DFT results

r2SCAN gives ScCrRh4Ga2 [P4/mmm] a modulus of rigidity of 82.7 GPa, a Young modulus of 217 GPa, a transverse contraction ratio of 0.31, a ρ of 9.48 g/cm³, an incompressibility K of 193 GPa and a universal elastic anisotropy index of 0.40. r2SCAN+rVV10 gives Rb3BS3 [P21/c] a modulus of rigidity of 8.7 GPa, a Young modulus of 22.4 GPa, a transverse contraction ratio of 0.29, a ρ of 2.97 g/cm³, an incompressibility K of 15.7 GPa and a universal elastic anisotropy index of 1.7. r2SCAN gives LaCu2Ge2 [I4/mmm] a modulus of rigidity of 56.6 GPa, a Young modulus of 143 GPa, a transverse contraction ratio of 0.27, a ρ of 7.55 g/cm³, an incompressibility K of 102 GPa and a universal elastic anisotropy index of 0.24. r2SCAN gives Mn4GaGe3 [R3] a modulus of rigidity of 45.9 GPa, a Young modulus of 115 GPa, a transverse contraction ratio of 0.26, a ρ of 7.28 g/cm³, an incompressibility K of 78.6 GPa and a universal elastic anisotropy index of 0.25. r2SCAN gives La2MgAu4Sn [P-3m1] a modulus of rigidity of 19.3 GPa, a Young modulus of 53.6 GPa, a transverse contraction ratio of 0.39, a ρ of 10.6 g/cm³, an incompressibility K of 81.2 GPa and a universal elastic anisotropy index of 0.25. r2SCAN+rVV10 predicts that Sr5TeSe4 [I4/m] has a modulus of rigidity of 28.9 GPa, a Young modulus of 71.2 GPa, a transverse contraction ratio of 0.23, a ρ of 4.61 g/cm³, an incompressibility K of 44.2 GPa and a universal elastic anisotropy index of 0.74. r2SCAN gives SrAuZn [Pnma] a modulus of rigidity of 14.7 GPa, a Young modulus of 39.8 GPa, a transverse contraction ratio of 0.35, a ρ of 8.18 g/cm³, an incompressibility K of 37.6 GPa and a universal elastic anisotropy index of 1.8. r2SCAN gives ZrNi2P2 [P-3m1] a modulus of rigidity of 79.0 GPa, a Young modulus of 205 GPa, a transverse contraction ratio of 0.30, a ρ of 6.28 g/cm³, an incompressibility K of 169 GPa and a universal elastic anisotropy index of 0.20.